| Compound | Case | Functional | Remark | Forward activation barrier from the adsorbed reactant [eV] |
|---|---|---|---|---|
| reaction Ru(EtCp)(dmpd)* → Ru(CH3C(CH2)CHC(CH2)CH2)(EtCp)* + H* on Ru(10-15) precovered with 1.2 dmpd per nm² | 1.69 nm² cell, dmpd: 2,4-dimethylpentadienyl | RPBE//rev-vdW-DF2 | the reactant is unbound in this method, so this means little | 0.91 |